Computed values

Formula	Symmetry	System	Theory	Remark	Result
MoCa$_{3}$O$_{6}$	C2/m	hole transport	HSE06 + spin-orbit coupling	The holes are so heavy that they may hop rather than move in bands, which the calculation assumes	highest power factor over relaxation time (300 K) 19 ×10¹⁰ W/(m K² s); highest power factor over relaxation time (600 K) 24 ×10¹⁰ W/(m K² s); highest power factor over relaxation time (900 K) 26 ×10¹⁰ W/(m K² s)
SnGe$_{7}$Te$_{8}$	R3m	hole transport	r2SCAN + spin-orbit coupling	The undoped crystal's own electrons and holes change the coefficient by 10 μV/K or more up to 10¹⁸ per cm³ at 600 K and up to 10¹⁹ at 900 K, and the second set's often at heavier doping and lower temperature too. Those values hang on the gap, and on giving electrons and holes the same relaxation time. r2SCAN usually makes a gap too narrow. HSE06 gives these bands a gap of 0.53 eV	Seebeck coefficient at 300 K (doping 1e+18 per cm³) 416 μV/K; Seebeck coefficient at 300 K (doping 1e+19 per cm³) 255 μV/K; Seebeck coefficient at 300 K (doping 1e+20 per cm³) 116 μV/K; Seebeck coefficient at 300 K (doping 1e+21 per cm³) 24 μV/K
chalcopyrite SnCdAs$_{2}$	I$\bar{4}$2d	-	r2SCAN+rVV10	-	vibrational free energy (50 K) 25 meV/atom; vibrational free energy (100 K) 19 meV/atom; vibrational free energy (200 K) -5 meV/atom; vibrational free energy (298 K) -41 meV/atom; vibrational free energy (600 K) -194 meV/atom; vibrational free energy (1000 K) -457 meV/atom
Ti4CoBi2	I4/mcm	-	DFT (r2SCAN)	-	rms displacement at 298 K (Ti, c) 0.084 Å; rms displacement at 298 K (Ti, perpendicular to c) 0.081 Å; rms displacement at 298 K (Co, c) 0.071 Å; rms displacement at 298 K (Co, perpendicular to c) 0.100 Å; rms displacement at 298 K (Bi, c) 0.087 Å; rms displacement at 298 K (Bi, perpendicular to c) 0.081 Å
Ga$_{6}$La$_{4}$O$_{15}$	Ima2	-	DFT (r2SCAN)	-	powder d 0.32 pm/V; largest d with pump and harmonic polarised alike 0.62 pm/V; Miller ratio 0.014 pm/V
BaSr5Te6	C2/m	-	r2SCAN+rVV10	-	highest mode slope 4.8 cm-1/GPa; highest mode Gruneisen parameter 1.20; least Gruneisen parameter of modes from 50 cm-1 -0.3; bulk modulus 36 GPa
wurtzstannite SnZnCu$_{2}$S$_{4}$	-	for T = 300 K	DFT (r2SCAN)	-	median free path (heat carriers) 200 nm; median speed (heat carriers) 2.3 km/s; median lifetime (heat carriers) 74 ps
AlPS$_{4}$	P$\bar{4}$2c	hole transport	HSE06 + spin-orbit coupling	-	highest power factor over relaxation time (300 K) 7.1 ×10¹⁰ W/(m K² s); highest power factor over relaxation time (600 K) 14 ×10¹⁰ W/(m K² s); highest power factor over relaxation time (900 K) 17 ×10¹⁰ W/(m K² s)
Zn$_{2}$SeS	R3m	for T = 300 K	DFT (r2SCAN)	-	cubic forces at classical thermal displacements percent of harmonic 20; four phonon percent of heat carrying phonons scattering 13; tunnelling percent of conductivity 1
IrSb2	P21/c	-	HSE06 + spin-orbit coupling	-	undoped Seebeck coefficient with scattering by density of states (600 K) 576 μV/K; undoped Seebeck coefficient with scattering by density of states (900 K) 368 μV/K
Ca$_{2}$Sr$_{2}$SbAsO	I4mm	-	r2SCAN+rVV10	-	rms displacement at 298 K (As, c) 0.090 Å; rms displacement at 298 K (As, perpendicular to c) 0.093 Å; rms displacement at 298 K (O, c) 0.121 Å; rms displacement at 298 K (O, perpendicular to c) 0.080 Å
Bi$_{2}$Sr$_{2}$O$_{7}$	Imma	-	DFT (r2SCAN)	-	rms displacement along one axis at 298 K (Sr) 0.098 Å; rms displacement along one axis at 298 K (Bi) 0.060 Å; rms displacement along one axis at 298 K (O) 0.096 Å